First-principles data

| compound | symmetry | case | functional | remark | highest Γ-point phonon frequency [cm⁻¹] |
|---|---|---|---|---|---|
| Pt2Ti2SiGe | P-4m2 | uniaxial ε_[100] = -3.6%, ε⊥ = 0 | PBEsol | without LO-TO splitting | 355 |